Calculated properties

Task: estimate the linear response in PBEsol result for ScRu₂In [Fm3̄m].
Answer: electron-phonon coupling λ 0.76

Q: What does linear response in PBEsol give for Ra₃SrBi₂ [Immm]?
A: The electron-phonon coupling λ is 0.49.

Task: estimate the linear response in PBEsol result for ThIrIn5 [P4/mmm].
Answer: electron-phonon coupling λ 0.38

Q: What does linear response in PBEsol give for Os₂TiAl [Fm3̄m]?
A: The electron-phonon coupling λ is 0.35.

Task: estimate the linear response in PBEsol result for LiRh₂Sn [Fm3̄m].
Answer: electron-phonon coupling λ 0.10

Task: estimate the linear response in PBEsol result for YRhSn [P6̄2m].
Answer: electron-phonon coupling λ 0.56

Task: estimate the linear response in r2SCAN result for La2TlH2 [I4/mmm].
Answer: electron-phonon coupling λ 0.44

Q: What does linear response in r2SCAN give for ZrBeB [P6̄m2]?
A: The electron-phonon coupling λ is 0.41.

Q: What does linear response in PBEsol give for CaAu₂ [Imma]?
A: The electron-phonon coupling λ is 0.27.

Task: estimate the linear response in PBEsol result for TaAu2 [Immm].
Answer: electron-phonon coupling λ 0.37

Task: estimate the linear response in r2SCAN result for LiPtTe [F4̄3m].
Answer: electron-phonon coupling λ 0.65

Q: What does linear response in PBEsol give for La₃SbN [Pm3̄m]?
A: The electron-phonon coupling λ is 0.95.

Task: estimate the linear response in PBEsol result for CuTe [F4̄3m].
Answer: electron-phonon coupling λ 0.61

Q: What does linear response in r2SCAN give for Hf2Ag [I4/mmm]?
A: The electron-phonon coupling λ is 0.20.

Task: estimate the linear response in PBEsol result for LiAgAl₂ [P4/mmm].
Answer: electron-phonon coupling λ 0.37

Task: estimate the linear response in PBEsol result for Ta₂Nb [Fmmm].
Answer: electron-phonon coupling λ 1.04

Q: What does linear response in PBEsol give for Heusler Cu2HfAl [Fm-3m]?
A: The electron-phonon coupling λ is 0.33.